Computed values

compound  case  theory  remark  net per-cycle Mo growth at 200 °C [atoms/nm²]  net per-cycle Mo growth at 300 °C [atoms/nm²]  net per-cycle Mo growth at 400 °C [atoms/nm²]
Mo(N(CH3)2)4/purge/B2H6/purge sequence for thermal ALD of Mo on Mo(321)  doses: 10 Pa for 2 s then 100 Pa for 10 s, with 5 s purges  a mean-field microkinetic model on RPBE//rev-vdW-DF2 (worse than guessing on published processes)  this model missed its lab check; every site acts as a step edge in the model; the model has no sink for the precursor's carbon, so any that stays limits growth; saturation is unsure, as dense layers rebuild the surface; no growth of Mo, with solid B favoured; that may be false, as this functional puts deposition too far uphill  0.00  0.00  0.00